Computed values

Within rev-vdW-DF2, an ordered monolayer of the thiol C10H5F17S (R-SH → RS* + ½ H2, R = 1H,1H,2H,2H-perfluorodecyl) on clean Pd(111) single-crystal surface (3.05 × 10¹⁴ molecules/cm², 1 per cell) (remark: r2SCAN+rVV10's magnetism here may be an artefact) is found to have a number of gauche dihedrals in the tail chains of 0 per cell, a mean number of adsorbate–substrate bonds of 3 per molecule and a mean S_ads–Pd_surf bond length of 2.34 Å. Within rev-vdW-DF2, an ordered monolayer of the amine C4H11N (R-NH2 → RNH2*, R = butyl) on clean Ni(111) single-crystal surface (4.81 × 10¹⁴ molecules/cm², 1 per cell) is found to have a number of gauche dihedrals in the tail chains of 0 per cell, a mean number of adsorbate–substrate bonds of 1 per molecule and a N_ads–Ni_surf bond distance of 2.04 Å. An ordered monolayer of the carboxylic acid C19H38O2 (R-COOH → RCOO* + H*, R = octadecyl, H* on a surface anion) on unfunctionalized GaN(10-10) (4.06 × 10¹⁴ molecules/cm², 2 per cell) was studied in rev-vdW-DF2, where its number of gauche dihedrals in the tail chains equals 0 per cell, its mean number of adsorbate–substrate bonds equals 1.5 per molecule and its mean O_ads–Ga_surf bond length equals 1.95 Å. An ordered monolayer of the aminosilane C12H29NSi (O-H* + R-SiMe2(NMe2) → O-SiMe2R* + HNMe2, R = octyl) on hydroxyl-terminated monoclinic HfO2(-111) (2.3 terminal + 2.3 bridging OH per nm²) (2.29 × 10¹⁴ molecules/cm², 1 per cell) was studied in rev-vdW-DF2, where its number of gauche dihedrals in the tail chains equals 0 per cell, its mean number of adsorbate–substrate bonds equals 1 per molecule and its Si_ads–O_surf bond distance equals 1.66 Å. Within rev-vdW-DF2, an ordered monolayer of the alcohol C18H38O (R-OH → RO* + ½ H2, R = octadecyl) on clean Ta(110) single-crystal surface (5.21 × 10¹⁴ molecules/cm², 2 per cell) is found to have a number of gauche dihedrals in the tail chains of 0 per cell, a mean number of adsorbate–substrate bonds of 3 per molecule and a mean O_ads–Ta_surf bond length of 2.24 Å. Within rev-vdW-DF2, an ordered monolayer of the carboxylic acid C11H5F17O2 (R-COOH → RCOO* + ½ H2, R = 1H,1H,2H,2H-perfluorodecyl) on clean Cu(110) single-crystal surface (3.72 × 10¹⁴ molecules/cm², 2 per cell) is found to have a number of gauche dihedrals in the tail chains of 0 per cell, a mean number of adsorbate–substrate bonds of 2.5 per molecule and a mean O_ads–Cu_surf bond length of 2.02 Å. Within rev-vdW-DF2, an ordered monolayer of the carboxylic acid C5H10O2 (R-COOH → RCOO* + H*, R = butyl, H* on a surface anion) on uncoated rutile-phase GeO2(110) (2.8 × 10¹⁴ molecules/cm², 1 per cell) (remark: sensitive to the slab's thickness) is found to have a number of gauche dihedrals in the tail chains of 0 per cell, a mean number of adsorbate–substrate bonds of 2 per molecule and a mean O_ads–Ge_surf bond length of 2.02 Å. An ordered monolayer of the alcohol C18H38O (R-OH → RO* + H*, R = octadecyl, H* on a surface anion) on pristine (010) surface of β-Ga2O3 (4.37 × 10¹⁴ molecules/cm², 3 per cell) was studied in rev-vdW-DF2, where its number of gauche dihedrals in the tail chains equals 0 per cell, its mean number of adsorbate–substrate bonds equals 1.33 per molecule and its mean O_ads–Ga_surf bond length equals 1.92 Å. Within rev-vdW-DF2, an ordered monolayer of the amine C18H39N (R-NH2 → RNH2*, R = octadecyl) on uncoated rutile-phase TiO2(110) (5.23 × 10¹⁴ molecules/cm², 2 per cell) (remark: sensitive to the slab's thickness; not every molecule is bonded to the surface) is found to have a number of gauche dihedrals in the tail chains of 0 per cell, a mean number of adsorbate–substrate bonds of 0.5 per molecule and a N_ads–Ti_surf bond distance of 2.26 Å. An ordered monolayer of the phosphonic acid C12H27O3P (R-PO(OH)2 → RPO3* + H2, R = dodecyl) on bare Ag(111) (4.63 molecules per nm², 1 per cell) was studied in rev-vdW-DF2, where its number of gauche dihedrals in the tail chains equals 0 per cell, its mean number of adsorbate–substrate bonds equals 7 per molecule and its mean O_ads–Ag_surf bond length equals 2.40 Å. Within rev-vdW-DF2, an ordered monolayer of the alkyne C20H38 (R-C≡CH → RCC* + ½ H2, R = octadecyl) on bare Rh(111) (5.36 molecules per nm², 1 per cell) is found to have a number of gauche dihedrals in the tail chains of 0 per cell, a mean number of adsorbate–substrate bonds of 5 per molecule and a mean C_ads–Rh_surf bond length of 2.06 Å. Within rev-vdW-DF2, an ordered monolayer of the carboxylic acid C7H5F9O2 (R-COOH → RCOO* + ½ H2, R = 1H,1H,2H,2H-perfluorohexyl) on unfunctionalized RuAl(110) (2.28 × 10¹⁴ molecules/cm², 2 per cell) (remark: r2SCAN+rVV10's magnetism here may be an artefact) is found to have a number of gauche dihedrals in the tail chains of 0 per cell, a mean number of adsorbate–substrate bonds of 2 per molecule, an O_ads–Al_surf bond distance of 1.93 Å and a mean O_ads–Ru_surf bond length of 2.12 Å. An ordered monolayer of the thiol C8H18S (R-SH → RS* + H*, R = octyl, H* on a surface anion) on unfunctionalized RuO2(110) (3.4 × 10¹⁴ molecules/cm², 2 per cell) was studied in rev-vdW-DF2 (remark: r2SCAN+rVV10's magnetism here may be an artefact; without spin, though the layer may be magnetic), where its number of gauche dihedrals in the tail chains equals 0 per cell, its mean number of adsorbate–substrate bonds equals 1 per molecule and its mean S_ads–Ru_surf bond length equals 2.32 Å. Within rev-vdW-DF2, an ordered monolayer of the alcohol C12H26O (R-OH → RO* + ½ H2, R = dodecyl) on clean Ir(111) single-crystal surface (3.93 × 10¹⁴ molecules/cm², 1 per cell) is found to have a number of gauche dihedrals in the tail chains of 0 per cell, a mean number of adsorbate–substrate bonds of 1 per molecule and an O_ads–Ir_surf bond distance of 2.01 Å. Within rev-vdW-DF2, an ordered monolayer of the alcohol C18H38O (R-OH → RO* + H*, R = octadecyl, H* on a surface anion) on unfunctionalized AlN(10-10) (3.24 × 10¹⁴ molecules/cm², 1 per cell) is found to have a number of gauche dihedrals in the tail chains of 0 per cell, a mean number of adsorbate–substrate bonds of 1 per molecule and an O_ads–Al_surf bond distance of 1.76 Å. Within rev-vdW-DF2, an ordered monolayer of the alcohol C4H10O (R-OH → RO* + ½ H2, R = butyl) on bare Al(111) (3.63 molecules per nm², 1 per cell) is found to have a number of gauche dihedrals in the tail chains of 0 per cell, a mean number of adsorbate–substrate bonds of 2 per molecule and a mean O_ads–Al_surf bond length of 1.94 Å. Within rev-vdW-DF2, an ordered monolayer of the silanetriol C10H7F17O3Si (O-H* + R-Si(OH)3 → O-Si(OH)2R* + H2O, R = 1H,1H,2H,2H-perfluorodecyl) on hydroxylated alpha-Al2O3(1-102), 4.1 terminal OH nm⁻² and 4.1 bridging OH nm⁻² (2.74 × 10¹⁴ molecules/cm², 2 per cell) (remark: the silanes aren't cross-linked) is found to have a number of gauche dihedrals in the tail chains of 0 per cell, a mean number of adsorbate–substrate bonds of 2 per molecule, a mean Si_ads–O_surf bond length of 1.63 Å and a mean O_ads–Al_surf bond length of 1.92 Å. Within rev-vdW-DF2, an ordered monolayer of the thiol C8H18S (R-SH → RS* + H*, R = octyl, H* on a surface anion) on bare m-ZrO2(001) surface (2.48 × 10¹⁴ molecules/cm², 2 per cell) (remark: includes a rearrangement of the surface) is found to have a number of gauche dihedrals in the tail chains of 0 per cell, a mean number of adsorbate–substrate bonds of 2 per molecule and a mean S_ads–Zr_surf bond length of 2.88 Å. An ordered monolayer of the phosphonic acid C8H19O3P (R-PO(OH)2 → RPO3H* + ½ H2, R = octyl) on unfunctionalized NiAl(110) (4.33 × 10¹⁴ molecules/cm², 1 per cell) was studied in rev-vdW-DF2, where its number of gauche dihedrals in the tail chains equals 0 per cell, its mean number of adsorbate–substrate bonds equals 2 per molecule and its mean O_ads–Al_surf bond length equals 1.90 Å. Within rev-vdW-DF2, an ordered monolayer of the carboxylic acid C9H18O2 (R-COOH → RCOO* + ½ H2, R = octyl) on bare TiC(100) (5.36 molecules per nm², 1 per cell) is found to have a number of gauche dihedrals in the tail chains of 0 per cell, a mean number of adsorbate–substrate bonds of 2 per molecule and a mean O_ads–Ti_surf bond length of 2.06 Å. Within rev-vdW-DF2, an ordered monolayer of the thiol C4H10S (R-SH → RS* + ½ H2, R = butyl) on clean Ti(0001) single-crystal surface (4.49 × 10¹⁴ molecules/cm², 1 per cell) (remark: r2SCAN+rVV10's magnetism here may be an artefact; without spin, though the layer may be magnetic) is found to have a number of gauche dihedrals in the tail chains of 0 per cell, a mean number of adsorbate–substrate bonds of 3 per molecule and a mean S_ads–Ti_surf bond length of 2.41 Å. Within rev-vdW-DF2, an ordered monolayer of the phosphonic acid C18H39O3P (R-PO(OH)2 → RPO3* + H2, R = octadecyl) on clean Ru(0001) single-crystal surface (3.17 × 10¹⁴ molecules/cm², 1 per cell) is found to have a number of gauche dihedrals in the tail chains of 0 per cell, a mean number of adsorbate–substrate bonds of 3 per molecule and a mean O_ads–Ru_surf bond length of 2.06 Å. Within rev-vdW-DF2, an ordered monolayer of the carboxylic acid C19H38O2 (R-COOH → RCOO* + ½ H2, R = octadecyl) on pristine (001) surface of β-Mo2N (5.54 × 10¹⁴ molecules/cm², 1 per cell) (remark: r2SCAN+rVV10's magnetism here may be an artefact) is found to have a number of gauche dihedrals in the tail chains of 0 per cell, a mean number of adsorbate–substrate bonds of 2 per molecule and a mean O_ads–Mo_surf bond length of 2.10 Å.